Calculated properties

Calculations on tetragonal sodium nickel thallium fluoride NaNiTl2F6 (space group #139) (constrained to the NaPdTl2F6 lattice) with PBEsol yield a maximum site-projected spin moment of 0.783 μB.
Calculations on Mg4MnCd3S4Te4 (space group Cm) (+3% uniaxial strain along [010]) with AM05 yield a maximum site-projected spin moment of 4.440 μB.
Calculations on triclinic K2H4FeS2O10 (space group #2) with HSE06 yield a maximum site-projected spin moment of 3.711 μB.
Calculations on trigonal MoSbF6 (space group #147) with r2SCANh (remark: not the ground state) yield a maximum site-projected spin moment of 2.604 μB.
With r2SCAN+SOC, we obtain for CuSiO3 (space group R3c) a maximum site-projected spin moment of 0.634 μB and a max. abs. orbital moment on a single atom of 0.084 μB.
With r2SCAN+D3(BJ), we obtain for tetragonal CuAs2O4 (space group #135) ((110) plane strained biaxially by +0.75%) a maximum site-projected spin moment of 0.676 μB, a total energy per atom referenced to zero strain of 0.471 meV/atom and a mean in-plane stress (negative in compression) of 0.987 GPa.
Calculations on rhombohedral vanadium molybdenum fluoride VMoF6 (space group #148) with HSE06 yield a maximum site-projected spin moment of 2.616 μB.
Calculations on orthorhombic intermetallic Ce2PdPt5Al4 (space group #65) with rev-vdW-DF2+SOC yield a maximum site-projected spin moment of 0.589 μB and a max. abs. orbital moment on a single atom of 0.732 μB.
With MS-B86bl, we obtain for orthorhombic Ce3Pt4Ge2Si2 (space group #71) a maximum site-projected spin moment of 0.639 μB.
Calculations on tetragonal intermetallic TaRhNiZn (space group #119) (constrained to the TaRhPtZn lattice) with BLYP yield a maximum site-projected spin moment of 0.000 μB.
Calculations on rhombohedral VBO3 (space group #148) with TPSS (remark: not the ground state) yield a maximum site-projected spin moment of 1.762 μB.
Calculations on trigonal VW3S4Te4 (space group #156) with r2SCAN+rVV10 (remark: doubtful) yield a maximum site-projected spin moment of 1.158 μB.